LDA gives TiO₂:Mg (rutile, 1 Mg_Ti + 1 V_O in 8 f.u.) (lowest-energy arrangement considered, 0% biaxial epitaxial strain, (001) film, space group Cm, No. 8) (remark: not checked against measurements) a strain-induced energy change ΔE from the zero-stress state of 0.0 meV per formula unit and an average in-plane stress (tensile positive) of 0.0 GPa.
r2SCAN+rVV10 predicts that perovskite-type SrTiO₃ ((110) film at -2% biaxial strain, space group Imm2) (remark: not checked against measurements) has a strain-induced energy change ΔE from the zero-stress state of 51.4 meV per formula unit and an average in-plane stress (tensile positive) of -7.5 GPa.